Simulation summary

At the SevenNet-0 (machine-learned potential) level, V₆PbGe in P6̄m2, #187 shows a formation energy of 0.06 eV per atom.